DFT results

Ti₂ScN (No. 160); DFT (PBEsol); D(E) averaged from about 0.2 eV below to about 0.2 eV above EF: 0.980 states/eV per atom; average band velocity magnitude at EF: 1.747 10⁵ m/s
In₂NBi (No. 129), lattice parameters set to La₂NBi values; HSE06 hybrid DFT; D(E) averaged from about 0.2 eV below to about 0.2 eV above EF: 0.540 states/eV per atom
MgLuPd4In2 (R-3m); r2SCAN meta-GGA; D(E) averaged from about 0.2 eV below to about 0.2 eV above EF: 0.351 states/eV per atom
Zr6AgAu (Pm-3), on the lattice of Ti6AgAu; DFT (PBEsol); D(E) averaged from about 0.2 eV below to about 0.2 eV above EF: 1.045 states/eV per atom
V₂CoNiSi₂ (No. 115); optB88-vdW; D(E) averaged from about 0.2 eV below to about 0.2 eV above EF: 1.069 states/eV per atom; largest atomic spin magnetic moment: 0.287 Bohr magnetons
CoPtNi2Si4 (Pm), +1% uniaxial strain along [100]; DFT (PBEsol); D(E) averaged from about 0.2 eV below to about 0.2 eV above EF: 0.274 states/eV per atom; uniaxial tensile stress (negative in compression): 1.468 GPa
Ag₅Li₄ (No. 139), lattice parameters set to Ag₅Cu₄ values; r2SCAN meta-GGA; D(E) averaged from about 0.2 eV below to about 0.2 eV above EF: 0.297 states/eV per atom
MgScTa (No. 107), lattice parameters set to MgScZr values; MS0; D(E) averaged from about 0.2 eV below to about 0.2 eV above EF: 0.889 states/eV per atom; average band velocity magnitude at EF: 3.002 10⁵ m/s